Zn2MgBa3B3O9F3 (#146) by SevenNet-l3i5 (machine-learned potential) => formation enthalpy -2.7 eV per atom
MoWSeTe3 (#6), 2D sheet, 1L by LDA (remark: doubtful) => electron affinity χ 4.1 eV